DFT results

amorphous Ga₂O₃, O atom (bonded to 3 Ga; 3.04 Å from the defect) at an O vacancy holding one H (charge +1; as H on metal; the missing O was bonded to 3 Ga; nearest metals Ga at 1.8 Å, Ga at 1.8 Å, Ga at 2.6 Å, Ga at 3.1 Å and Ga at 3.4 Å) / HSE06 on r²SCAN geometries (remark: such values missed their lab check; a learned potential made the glass) / ¹⁷O QCC (C_Q) 6.38 MHz
low-density amorphous InGaZnO₄ (5.24 g/cm³), O atom (bonded to 1 In and 2 Zn; 2.97 Å from the defect) at an O vacancy holding one H (charge -1; as H on metal; the missing O was bonded to 2 Ga and 1 Zn; nearest metals Ga at 1.8 Å, Zn at 2.0 Å, Ga at 2.8 Å, Zn at 3.1 Å and Zn at 3.6 Å) / HSE06 on r²SCAN geometries (remark: such values missed their lab check; a learned potential made the glass; it may ionize in a larger cell; metals trap two of the electrons, and in HSE06 such forms are almost never as stable as charge +1) / ¹⁷O QCC (C_Q) 3.19 MHz
amorphous In-Ga-O with In:Ga = 2:1, O atom (bonded to 4 In at 2.12 to 2.27 Å), defect-free, quenched sample 2 / DFT (r2SCAN) (remark: such values missed their lab check; a learned potential made the glass) / ¹⁷O QCC (C_Q) 2.60 MHz / electric-field-gradient (EFG) asymmetry η 0.39
amorphous In-Zn oxide (In:Zn = 5:1), O atom (bonded to 3 In; 3.55 Å from the defect) at interstitial H (charge +1; as a hydroxyl; nearest metals In at 2.4 Å, Zn at 2.5 Å, In at 2.6 Å, Zn at 2.9 Å and In at 3.2 Å) / LAK on r²SCAN geometries (remark: such values missed their lab check; a learned potential made the glass) / ¹⁷O QCC (C_Q) 5.38 MHz
amorphous In-Ga-O with In:Ga = 3:1, O atom (bonded to 3 In and 1 Ga; to 2 In and 1 Ga without the defect; 3.46 Å from the defect) at interstitial H (charge -1; as H on metal; nearest metals In at 1.8 Å, In at 2.0 Å, Ga at 3.3 Å, Ga at 3.4 Å and Ga at 3.5 Å) / DFT (r2SCAN) (remark: such values missed their lab check; a learned potential made the glass; usually not the lowest form at this charge; includes a lasting rearrangement of the glass) / ¹⁷O QCC (C_Q) 2.39 MHz / electric-field-gradient (EFG) asymmetry η 0.55
amorphous In-Ga-Zn oxide (In:Ga:Zn = 1:3:2), O atom (bonded to 1 In, 1 Ga and 2 Zn at 1.90 to 2.16 Å), defect-free, quenched sample 5 / DFT (r2SCAN) (remark: such values missed their lab check; a learned potential made the glass) / ¹⁷O QCC (C_Q) 3.01 MHz / electric-field-gradient (EFG) asymmetry η 0.19
amorphous In-Ga-Zn oxide (In:Ga:Zn = 10:1:1), O atom (bonded to 2 In and 1 Ga; 3.03 Å from the defect) at interstitial H (charge -1; as H on metal; nearest metals In at 1.9 Å, In at 2.0 Å, Ga at 2.8 Å, Ga at 3.0 Å and In at 3.1 Å) / LAK on r²SCAN geometries (remark: such values missed their lab check; a learned potential made the glass; usually not the lowest form at this charge) / ¹⁷O QCC (C_Q) 2.16 MHz
amorphous Ga-Zn-O with Ga:Zn = 1:2, O atom (bonded to 1 Ga and 2 Zn; 2.87 Å from the defect) at interstitial H (charge +1; as a hydroxyl; nearest metals Ga at 2.4 Å, Zn at 2.5 Å, Zn at 2.6 Å, Ga at 2.8 Å and Zn at 3.1 Å) / DFT (r2SCAN) (remark: such values missed their lab check; a learned potential made the glass; the sign means little, as η is near 1) / ¹⁷O QCC (C_Q) -2.90 MHz / electric-field-gradient (EFG) asymmetry η 0.90